formula & symmetry & functional & remark & result \\
\hline
Cu2Si2O5 & P1 & r2SCAN+U+rVV10 & - & Wulff area ratio A$_{hkl}$/A$_{total}$ for the dominant form 73 % \\
Ca$_3$C$_{16}$Br$_2$ & No. 166 & r2SCAN+rVV10 & - & Wulff area ratio A$_{hkl}$/A$_{total}$ for the dominant form 72 %; elongation of the equilibrium crystal shape 1 \\
FeAs$_3$ & No. 15 & DFT-r2SCAN & - & Wulff area ratio A$_{hkl}$/A$_{total}$ for the dominant form 85 %; flatness of the Wulff polyhedron 9.41 \\
ScHf$_5$N$_3$ & No. 12 & DFT-r2SCAN & 50% if the elements aren't told apart & Wulff area ratio A$_{hkl}$/A$_{total}$ for the dominant form 23 % \\